{"compound": "pseudowollastonite-type strontium metasilicate", "system": "substitutional Na on the Sr site (NaSr) (site 2 of 2), 1 in 6", "method": "r2SCAN meta-GGA", "net spin magnetization integrated over the cell [μ_B]": 1, "largest local spin magnetic moment μ_spin [μ_B]": 0.106}
{"compound": "Ti2Te3 (010) surface", "space_group": "C2/m", "system": "5.6 Å film", "method": "HSE06 hybrid DFT", "remark": "doubtful: it includes the strain energy of another functional's geometry", "surface energy σ [J/m²]": 0.62}